NiPt3Ta6 (Amm2, no. 38), biaxially strained by +1.5% in the (100) plane by EAM (force field) (remark: without LO-TO splitting) -> highest zone-center phonon frequency 175 cm-1